- Mg2C3 (C2/m), Li on the Mg site, on 1 of 24 sublattice sites: DFT-r2SCAN computed width of the largest electronic gap close to E_F 1.589 eV, computed gap between the highest occupied and lowest unoccupied levels 0.000 eV